Q: What does r2SCAN give for Cs2PbHf2O6 (R3)?
A: The K0 is 49 GPa.

Q: What does r2SCAN give for Th6PtCd2 (P-62m)?
A: The K0 is 67 GPa.

Task: estimate the r²SCAN+rVV10 result for Ba9Sb2Te6 (P-31m).
Answer: K0 26 GPa

Q: What does r2SCAN give for TiV2W4Tl (I4/mmm)?
A: The K0 is 159 GPa.

Task: estimate the r²SCAN+U+rVV10 result for Mn2(SeO3)3(SeO4) (P-3).
Answer: K0 48 GPa

Q: What does r2SCAN give for EuCo5 (Pnma)?
A: The K0 is 117 GPa.

Q: What does r2SCAN give for Na8Mg9Al6SiP16 (P1)?
A: The K0 is 46 GPa.

Q: What does r²SCAN+rVV10 give for AgCuIn2Te2Se2 (C2)?
A: The K0 is 53 GPa.

Q: What does r2SCAN give for CaLaAgHgO4 (P2/c)?
A: The K0 is 83 GPa.

Q: What does r2SCAN give for Rb4NaLi3O4 (P-42m)?
A: The K0 is 25 GPa.

Q: What does r2SCAN give for pyrochlore yttrium iridate?
A: The K0 is 218 GPa.

Task: estimate the r2SCAN result for LaPd2 (Pnma).
Answer: K0 93 GPa

Task: estimate the r²SCAN+rVV10 result for Rh2InH2 (I4/mmm).
Answer: K0 190 GPa

Q: What does r²SCAN+rVV10 give for Ir2Zn (P-3m1)?
A: The K0 is 280 GPa.

Q: What does r2SCAN give for Mn4RuSiB2 (I4/mcm)?
A: The K0 is 162 GPa.

Q: What does r2SCAN give for Sr3La5Al8O24 (Pm-3m)?
A: The K0 is 196 GPa.

Q: What does r2SCAN give for Cd2GeSiAsP3 (P1)?
A: The K0 is 75 GPa.

Task: estimate the r²SCAN+rVV10 result for Ba3Sn2As4 (P21/c).
Answer: K0 40 GPa

Task: estimate the r²SCAN+rVV10 result for Tl6W2TeO18 (P2_1).
Answer: K0 138 GPa

Q: What does r2SCAN give for ZrTc2 (P63/mmc)?
A: The K0 is 228 GPa.

Task: estimate the r2SCAN result for Sr5Ge3 (I4/mcm).
Answer: K0 32 GPa

Q: What does r2SCAN give for Ba2CuTaNb2O10 (P4/mmm)?
A: The K0 is 141 GPa.

Task: estimate the r²SCAN+rVV10 result for NaCa(BF4)(SO4) (I-4m2).
Answer: K0 60 GPa

Q: What does r²SCAN+rVV10 give for InAl2Sb3 (C222)?
A: The K0 is 53 GPa.